| crystal | space group | functional | result |
|---|---|---|---|
| cubic AuTi₃O | Pm3̄m | r2SCAN | largest atomic moment 0.40 μB; magnetisation 0.32 T; size of the spin polarisation at Fermi level 56 %; lead of parallel spins over the best other order 16 meV per magnetic atom |
| orthorhombic VO₃H₂ | Amm2 | r2SCAN+D4 | largest atomic moment 0.69 μB; magnetisation 0.00 T; lead of parallel spins over the best other order -12 meV per magnetic atom |